First-principles data

According to DFT (PBEsol), ordered Nb0.5Ta0.5Al3 (space group C2/m) has an elastic Debye temperature of 572.6 K. At the DFT (PBEsol) level, ordered YIn1.5Ga1.5N4 (space group P3m1) shows an elastic Debye temperature of 360.0 K. According to DFT (PBEsol), La1 S2 Y1 (space group P4/mmm) has an elastic Debye temperature of 330.3 K. At the HSE06 hybrid DFT level, Ir1 Mo3 Nb4 (space group Pmmm) shows an elastic Debye temperature of 388.0 K.